Formula; Space group; Functional; ρ(300 K) for 8 nm × 8 nm wire [uOhm cm]
tetragonal PtCu; P4/mmm, No. 123; PBEsol; 17.2
tetragonal SrRh₂Si₂; I4/mmm, No. 139; PBEsol; 24.4
tetragonal MgPt₂Be; P4/mmm, No. 123; PBEsol; 13.6
hexagonal SrTaN₂; P6₃/mmc, No. 194; PBEsol; 47.2
SrNi2Ge; P63/mmc; PBEsol; 13.4
Ta2WRu; P4/mmm; PBEsol; 32.1
Ti2GaN; P63/mmc; PBEsol; 32.3
hexagonal Sr₂Zn₂I; P6₃/mmc, No. 194; PBEsol; 34.1